compound  system  method  remark  core-level O 1s binding energy (from the vacuum level of the adsorbate-free surface, calibrated to one measured line) [eV]  core-level O 1s binding-energy shift (relative to the substrate's own line) [eV]
OH-terminated α-quartz SiO₂(0001) with 9.7 OH nm⁻² as geminal silanols  surface O atom (bonded to H and Si, and to Ti of the adsorbate; donating an H bond to O; 0.1 Å above the adsorbate-free surface's top heavy atom; one of 2 alike) beside intact adsorbed TiF4, coverage 0.70 × 10¹⁴ cm⁻²  HSE06 ΔSCF on r2SCAN+rVV10 geometries  its lab check passed, but had no case like this  538.83  0.85
hydroxylated monoclinic HfO2(-111), with 2.3 terminal OH and 2.3 bridging OH per nm²  surface O atom (bonded to 3 Hf, and to Si of the adsorbate; 1.4 Å below the adsorbate-free surface's top heavy atom) beside intact adsorbed SiH2(NMe2)2, coverage 0.76 per nm²  PBEsol ΔSCF on r2SCAN+rVV10 geometries  its lab check passed, but had no case like this; a bond of the surface opens  536.09  0.74
hydroxylated monoclinic ZrO₂ (1̄11) facet with 4.5 μ-OH groups per nm²  surface O atom (bonded to 3 Zr, and to Si of the adsorbate; 1.1 Å below the adsorbate-free surface's top heavy atom) beside intact adsorbed SiH4, coverage 0.75 × 10¹⁴ cm⁻²  HSE06 ΔSCF on r2SCAN+rVV10 geometries  its lab check passed, but had no case like this; a bond of the surface opens  534.95  0.32
clean α-Al₂O₃(11̄02)  surface O atom (bonded to H and 3 Al; donating an H bond to Br; 0.1 Å above the adsorbate-free surface's top heavy atom) beside reacted HBr (split into Br (on Al) and H (on O)), coverage 0.82 × 10¹⁴ cm⁻²  HSE06 ΔSCF on r2SCAN+rVV10 geometries  its lab check passed, but had no case like this; other products may be lower  537.63  1.72